[optB88-vdW//rev-vdW-DF2] the reaction MoCl4(g) + 2 CH3CH2OH(g) → Mo(s) + 2 CH3CHO(g) + 4 HCl(g) (remark: this method missed its lab check, putting depositions too far uphill): ΔE_elec of reaction = 2.48 eV, free energy of reaction, ΔGr, at 200 °C and a partial pressure of 1 bar for each gas = 0.09 eV, free energy of reaction, ΔGr, at 300 °C and a partial pressure of 1 bar for each gas = -0.30 eV, free energy of reaction, ΔGr, at 400 °C and a partial pressure of 1 bar for each gas = -0.70 eV
[transition-state theory on r2SCAN-D4//ωB97M-V with Lindemann falloff] gas-phase reaction CH2ICHO → CH2CO + HI (remark: the same calculation in ωB97M-V missed its lab check on main-group rates): log10 of the rate coefficient in s⁻¹ at 300 °C with N2 as bath gas at 100 Pa = -1.8
[PBEsol on r2SCAN+rVV10 geometries] a free-standing (001) film of 2 cation layers cut from antipolar orthorhombic (Pbca) HfO2, indexed on a 10.0 × 5.2 × 5.0 Å cell, bare (remark: not checked against measurements; the film left that phase as it relaxed, and what it became depends on the search): surface excess energy per unit area relative to the parent crystal, averaged over both sides = 1.408 J m⁻², ΔE_tot w.r.t. the bulk P21/c phase = 1185.5 meV per cation, absolute vacuum-level difference between the two surfaces = 0.00 eV
[ωB97M-V//r2SCAN+rVV10] H2O(ads) on bare β-phase Si3N4(0001), adsorbed as the whole molecule, 0.67 per square nanometre (remark: not checked against measurements; the search probably missed a loosely bound state; the surface is metastable, as it has a lower form; at best metastable, as a reacted form is lower in r2SCAN+rVV10): binding energy to the surface (negative if bound) = 1.09 eV
[PBE0-D3(BJ) on r2SCAN+rVV10 geometries] SiO2 (amorphous), reaction Si-O + H2O → Si-OH + H-O of one molecule with one Si-O bond, one representative site, d(Si–O) = 1.63 Å, ∠Si–O–Si = 126°, attacked Si bound to 4 O, leaving O to 2 Si (remark: barely checked against measurements; a learned potential made the glass; probably about 0.2 eV too low, to judge by coupled cluster on molecules): transition-state energy relative to the gas-phase molecule and pristine glass = 1.41 eV, transition-state energy above the molecule's lowest state beside the bond = 1.78 eV
[r2SCAN ΔSCF] amorphous indium gallium zinc oxide with an atomic ratio of In:Ga:Zn = 3:2:1, In atom (neighbours O at 2.06, 2.17, 2.22, 2.24 and 2.40 Å; H at 1.80 Å; nearest metal Ga at 3.20 Å; 1.8 Å from the defect) at an O vacancy holding one H (charge +1; as H on metal; the missing O was bonded to 2 In and 2 Ga; nearest metals In at 2.0 Å, Ga at 2.3 Å, In at 2.3 Å, Ga at 2.4 Å and In at 2.9 Å) (remark: not checked against measurements; a learned potential made the glass; without the cell's charged background, about 0.2 eV higher per unit of positive charge): ΔBE(In 3d) relative to the In mean in the defect-free film = 0.00 eV
[r2SCAN + Boltzmann transport with a constant mean free path] half-Heusler MgPtSb in F-43m, r2SCAN structure (remark: this method missed its lab check): ordinary RH at 295 K (low-field limit, negative if electron-like) = 2.44 ×10⁻¹⁰ m³/C
[harmonic transition-state theory on RPBE//rev-vdW-DF2] *SiHF3 → *SiF3 + *H over Rh(111) (remark: it probably has a faster way to split; no saddle was found on the path; the reactant is unbound in this method, so this means little): log10 k_fwd (s⁻¹) at 200 °C = 13.0, log10 k_fwd (s⁻¹) at 300 °C = 13.1, log10 k_fwd (s⁻¹) at 400 °C = 13.1